Calculated properties

With r2SCAN+U, we obtain for CsMnPO$_4$ in Pna2$_1$, No. 33 a volume per atom of 17.7 Å³/atom.
With r²SCAN, we obtain for Ta2Mn in Cmcm a V$_{zz}$(Mn) of 1.13 ×10²¹ V/m², a η$_Q$(Mn) of 0.55, an absolute value of the nuclear quadrupole coupling constant of manganese of 9.06 MHz and a highest pure quadrupole resonance frequency of manganese of 2.58 MHz.
Calculations on Gd2OSe2 in Pnma with r²SCAN yield a hole effective mass along the a axis of 0.86 m0, a m*$_h$,∥c of 1.3 m0 and a hole mass along the b-axis of 2.5 m0.
Calculations on intermetallic Sc$_5$Pt$_3$ in P6$_3$/mcm, No. 193 with r²SCAN yield a reflectance at 450 nm of 44 %, a reflectance at 550 nm of 53 %, a reflectance at 633 nm of 61 % and a reflectance at 650 nm of 61 %.
With r²SCAN, we obtain for intermetallic ZrNiZn$_2$ in F$\bar{4}$3m, No. 216 a L* of 72, an a* coordinate in CIELAB color space of 7, a color parameter b* of -1 and a CIELAB chroma C* of 7.
With r2SCAN+rVV10, we obtain for Y$_8$SiP$_3$Te$_4$ in R$\bar{3}$m, No. 166 an imaginary part of the interband dielectric function at 3 eV of 8.4 and an imaginary part of the interband dielectric function at 5 eV of 9.9.
With r²SCAN, we obtain for intermetallic La$_2$Co in P$\bar{1}$, No. 2 an average QTAIM charge of La of 0.65 e and an average QTAIM charge of Co of -1.30 e.
With r²SCAN, we obtain for Cu2AgZn3 in P4/mmm an imaginary part of the interband dielectric function at 3 eV of 11 and an imaginary part of the interband dielectric function at 5 eV of 4.3.
Calculations on Sr$_3$LaMn$_2$W$_2$O$_{12}$ in P1, No. 1 with r2SCAN+U yield a W–O nearest-neighbor distance of 1.90 Å, a Mn–O nearest-neighbor distance of 2.09 Å, a La–O nearest-neighbor distance of 2.38 Å and a Sr–O nearest-neighbor distance of 2.48 Å.
Calculations on calcium copper phosphide (CaCu$_4$P$_2$) in P4$_2$/mnm, No. 136 with r²SCAN yield a 11 component of the elastic stiffness tensor in Voigt notation of 185 GPa, a 12 component of the elastic stiffness tensor in Voigt notation of 79.5 GPa, a 13 component of the elastic stiffness tensor in Voigt notation of 75.2 GPa, a 33 component of the elastic stiffness tensor in Voigt notation of 208 GPa, a 44 component of the elastic stiffness tensor in Voigt notation of 66.4 GPa and a 66 component of the elastic stiffness tensor in Voigt notation of 60.2 GPa.
Calculations on titanium niobium germanide (Ti$_2$NbGe$_2$) in P4/mbm, No. 127 with r²SCAN yield a bare Drude plasma energy of 3.38 eV, a minimum unscreened ħω_p over polarizations of 3.17 eV, a lowest plasmon energy of 19.18 eV, a solar absorptivity of the opaque material of 46 %, a daylight transmission at 10 nm thickness of 24 % and a width of the energy range where the principal components of Re ε differ in sign of 0.00 eV.
With HSE06, we obtain for AgSc(CO3)2 in C2/c a calculated bandgap energy of 4.93 eV.